Simulation summary

* (101)-oriented α-cristobalite SiO2 with a single-silanol surface concentration of 4.9 × 10¹⁴ cm⁻², O atom (in C9H17N2O3Ti; bonded to 2 O) of the adsorbed product of the step O-Ti(C5H5)(NMe2)2* + O3 → O-Ti(NMe2)2(C5H5O3)* (earlier: TiCp(NMe2)3 binds at O-H and loses NMe2 as HNMe2), at a coverage of 0.61/nm²: r²SCAN+rVV10 (remark: the product may have lower forms) smallest bond length d(O–O) 1.44 Å, maximum O–O bond length 1.45 Å, Δz above the uppermost heavy atom of the adsorbate-free surface 2.9 Å